r2SCAN+U predicts that NaFe₁₆Ge₇O₃₂ (space group R3m) has a formation enthalpy of -1.7 eV per atom.
r2SCAN+rVV10 predicts that W₃TeS₅ (space group Cmc2₁) has a formation enthalpy of -0.8 eV per atom.
DFT (r2SCAN) gives Nb₂MnFeSi₂ (space group P2₁/m) a formation enthalpy of -0.6 eV per atom.
DFT (r2SCAN) predicts that Sr₇EuAg₈(AsO₄)₈ (space group Cm) has a formation enthalpy of -1.8 eV per atom.
DFT (r2SCAN) predicts that Mg4Ti15ReN20 (space group P2/m) has a formation enthalpy of -1.7 eV per atom.
hybrid DFT (HSE06) gives Sr₂Bi₃O₆ (space group Amm2) a formation enthalpy of -1.8 eV per atom.
DFT-PBEsol gives Sc4Hf2C5 (space group C2/m) a formation enthalpy of -0.6 eV per atom.
r2SCAN+rVV10 gives Cs₃RbPtTe (space group P2₁/m) a formation enthalpy of -0.7 eV per atom.